Relaxed structures from a DFT study of Ruddlesden-Popper Sr5Ti4O13 with 1 Zr for Ti in 2 formula units; stress-free

They can include metastable forms, forms that only their symmetry keeps from distorting, and reference structures, such as a clean host or a free molecule. Many lattices were held, and may come from another functional. Learned potentials proposed many of the starting structures, and made any amorphous part.

A crystal, started in the Ruddlesden–Popper n = 4 structure (26 O, 10 Sr, 7 Ti and 1 Zr atoms), loosely relaxed in PBEsol with the lattice free:
44
Lattice="3.9093 3.9095 0 3.909 -3.9092 -0.0054 -1.9421 -1.9673 -18.0671" pbc="T T T"
Sr 3.894 -3.908 -18.045
O 1.928 -2.067 -18.037
O -1.847 -1.943 -18.032
Sr 3.897 0.007 -18.042
O 3.945 -2.104 -16.159
O 2.093 -0.044 -16.152
Ti 1.93 -1.938 -16.12
Ti 5.835 -1.942 -16.084
O 1.881 -3.956 -16.034
O 0.033 -1.892 -16.028
Sr 3.893 -3.904 -14.196
O 2.057 -1.946 -14.153
Sr 3.893 0.005 -14.19
O 1.93 1.846 -14.151
O 1.99 -3.949 -12.265
O 0.027 -2.003 -12.265
Ti 1.952 -1.958 -12.197
O 3.94 -1.975 -12.161
Ti 5.857 -1.961 -12.182
O 1.972 -0.036 -12.162
Sr -0.004 -0.03 -10.465
Sr 3.93 -0.003 -10.45
O 1.937 -2.047 -10.249
O 2.04 1.958 -10.242
O 0.059 0.035 -8.007
O 3.869 -0.062 -7.913
Sr 1.995 -1.981 -7.811
Sr 1.977 1.904 -7.803
Ti 3.923 -0.024 -5.968
O 5.812 -0.382 -5.939
Zr 0.015 -0.022 -5.914
O 4.283 1.867 -5.939
O 3.559 -1.911 -5.835
O 2.034 0.343 -5.832
O 3.99 0.025 -3.875
Sr 1.941 -1.966 -3.814
Sr 5.86 -1.946 -3.816
O -0.038 -0.094 -3.836
O 4.064 -1.987 -1.97
O 1.976 -0.164 -1.971
Ti 3.876 0.018 -1.968
Ti 3.883 -3.885 -1.895
O 5.887 0.106 -1.851
O 3.794 1.922 -1.851

A crystal, started in the Ruddlesden–Popper n = 4 structure (26 O, 10 Sr, 7 Ti and 1 Zr atoms), relaxed in PBEsol with the lattice free:
44
Lattice="3.9038 3.9037 0.0005 3.9042 -3.9042 0.0021 -1.9577 -1.9482 -18.0601" pbc="T T T"
Zr 1.968 -1.997 -16.072
O 3.987 -1.575 -16.094
O 1.546 0.02 -16.099
O 2.39 -4.016 -16.043
O -0.049 -2.419 -16.05
Ti 1.967 1.907 -16.046
O 1.944 1.884 -14.07
O 1.989 -1.971 -14.002
Sr 0.026 -0.05 -14.023
Sr 3.928 -0.055 -14.024
O 1.932 -3.951 -12.102
O 0.016 -1.962 -12.101
O 3.922 -2.037 -12.064
O 2.007 -0.045 -12.063
Ti 1.976 1.899 -12.059
Ti 1.977 -2.004 -12.032
Sr 0.017 -0.055 -10.309
Sr 3.931 -0.047 -10.316
O 1.95 -2.016 -10.103
O 1.985 1.926 -10.123
O 3.911 -0.076 -7.864
O 0.047 -0.037 -7.856
Sr 1.969 -1.988 -7.641
Sr 1.958 1.905 -7.65
O 3.944 -2.003 -5.866
O 1.978 -0.069 -5.866
Ti 0.003 -0.035 -5.905
Ti 3.909 -0.033 -5.933
O 5.877 -0.035 -5.907
O 3.908 1.896 -5.908
Sr 1.951 -1.978 -3.915
O 0.006 -0.085 -3.943
O 3.961 -0.036 -3.948
Sr 1.948 1.924 -3.917
O 3.796 -2.012 -2.028
O 5.886 -0.195 -1.977
Ti -0.012 -0.022 -1.965
Ti 3.897 -0.017 -2.027
O 1.981 0.079 -2.027
O 4.07 1.894 -1.976
O 3.909 -0.089 -0.077
Sr 1.955 1.911 -0.082
Sr 5.865 1.921 -0.08
O 0.052 -0.029 -0.025

A crystal, started in the Ruddlesden–Popper n = 4 structure (Sr10Ti7ZrO26), relaxed in r2SCAN+rVV10 with the lattice free:
{"group": "C2", "cell": {"a": 5.528, "b": 36.216, "c": 5.529, "beta": 90.0}, "sites": [["O", "2a", 0, 0.1068, 0], ["O", "2a", 0, 0.2159, 0], ["O", "2a", 0, 0.7791, 0], ["O", "2a", 0, 0.8873, 0], ["O", "2a", 0, 0.9956, 0], ["O", "2b", 0, 0.2789, 0.5], ["O", "2b", 0, 0.3871, 0.5], ["O", "2b", 0, 0.4942, 0.5], ["O", "2b", 0, 0.6086, 0.5], ["O", "2b", 0, 0.7164, 0.5], ["O", "4c", 0.189, 0.0513, 0.2938], ["O", "4c", 0.2063, 0.5513, 0.189], ["O", "4c", 0.2382, 0.9409, 0.7384], ["O", "4c", 0.2384, 0.4409, 0.7618], ["O", "4c", 0.246, 0.1617, 0.7463], ["O", "4c", 0.2463, 0.6617, 0.754], ["O", "4c", 0.2484, 0.3335, 0.2489], ["O", "4c", 0.249, 0.8335, 0.2516], ["Sr", "2a", 0, 0.2845, 0], ["Sr", "2a", 0, 0.388, 0], ["Sr", "2a", 0, 0.494, 0], ["Sr", "2a", 0, 0.6081, 0], ["Sr", "2a", 0, 0.711, 0], ["Sr", "2b", 0, 0.1081, 0.5], ["Sr", "2b", 0, 0.2109, 0.5], ["Sr", "2b", 0, 0.7847, 0.5], ["Sr", "2b", 0, 0.888, 0.5], ["Sr", "2b", 0, 0.994, 0.5], ["Ti", "2a", 0, 0.052, 0], ["Ti", "2a", 0, 0.1623, 0], ["Ti", "2a", 0, 0.8331, 0], ["Ti", "2a", 0, 0.9419, 0], ["Ti", "2b", 0, 0.3323, 0.5], ["Ti", "2b", 0, 0.4403, 0.5], ["Ti", "2b", 0, 0.663, 0.5], ["Zr", "2b", 0, 0.5513, 0.5]]}

A crystal, started in the Ruddlesden–Popper n = 4 structure (Sr10Ti7ZrO26), relaxed in LDA with the lattice free:
{"group": "C2", "cell": {"a": 5.466, "b": 35.823, "c": 5.466, "beta": 90.0}, "sites": [["O", "2a", 0, 0.2759, 0], ["O", "2a", 0, 0.3839, 0], ["O", "2a", 0, 0.4986, 0], ["O", "2a", 0, 0.6058, 0], ["O", "2a", 0, 0.7143, 0], ["O", "2b", 0, 0.1055, 0.5], ["O", "2b", 0, 0.214, 0.5], ["O", "2b", 0, 0.7765, 0.5], ["O", "2b", 0, 0.8858, 0.5], ["O", "2b", 0, 0.997, 0.5], ["O", "4c", 0.1839, 0.9413, 0.2013], ["O", "4c", 0.2013, 0.4413, 0.3161], ["O", "4c", 0.2298, 0.0519, 0.77], ["O", "4c", 0.23, 0.5519, 0.7298], ["O", "4c", 0.2446, 0.8309, 0.7552], ["O", "4c", 0.2448, 0.3309, 0.7446], ["O", "4c", 0.2467, 0.6594, 0.2528], ["O", "4c", 0.2472, 0.1594, 0.2468], ["Sr", "2a", 0, 0.105, 0], ["Sr", "2a", 0, 0.208, 0], ["Sr", "2a", 0, 0.7819, 0], ["Sr", "2a", 0, 0.8844, 0], ["Sr", "2a", 0, 0.9988, 0], ["Sr", "2b", 0, 0.2817, 0.5], ["Sr", "2b", 0, 0.3844, 0.5], ["Sr", "2b", 0, 0.4988, 0.5], ["Sr", "2b", 0, 0.605, 0.5], ["Sr", "2b", 0, 0.7083, 0.5], ["Ti", "2a", 0, 0.3294, 0], ["Ti", "2a", 0, 0.5526, 0], ["Ti", "2a", 0, 0.6607, 0], ["Ti", "2b", 0, 0.0509, 0.5], ["Ti", "2b", 0, 0.1599, 0.5], ["Ti", "2b", 0, 0.8304, 0.5], ["Ti", "2b", 0, 0.9408, 0.5], ["Zr", "2a", 0, 0.4413, 0]]}
